| Crystal | Method | Remark | Reaction energy relative to isolated adsorbed species, without coadsorbate interactions [eV] |
|---|---|---|---|
| the reaction NbCp(CO)4* → Nb(cyclo[CCHCHCHCH])(CO)4* + H* on Si-terminated NbSi2(10-12) | rev-vdW-DF2 | this method puts whole depositions too far uphill; the surface itself rearranges | -0.29 |
| CH₃CH₂NHCH₃* → CH₃NHCH₂CH₂* + H* on Ni/Si-terminated NiSi(111) | RPBE//rev-vdW-DF2 | not checked against measurements | -0.27 |